DFT results

A gain peak (mostly the O-H stretch of OH bonded to Si) in the infrared difference spectrum (after less before, reacting groups only, field normal to the surface, 20 cm-1 line width) of the step O-HfBr3* + H → O-HfBr2* + HBr (earlier: HfBr4 binds at O-H and loses Br as HBr) on α-cristobalite SiO2(101) with 4.9 single silanols per nm² (1.6 nm² cell) was studied in r2SCAN+rVV10 (remark: not checked against measurements; the product may have lower forms), where its increase in infrared intensity per cell (equivalent single line of the same height) equals 45 km/mol.